Rb2SnO2 (P-1); an optimally tuned hybrid (PBE-based); short-range HFX fraction α_SR (tuned): 35.5 %; spread Ω of the Wannier function used in the optimal tuning: 5.11 Å²
Ag3AsSe4 (No. 31); an optimally tuned hybrid (PBE-based); short-range HFX fraction α_SR (tuned): 27.4 %; spread Ω of the Wannier function used in the optimal tuning: 2.44 Å²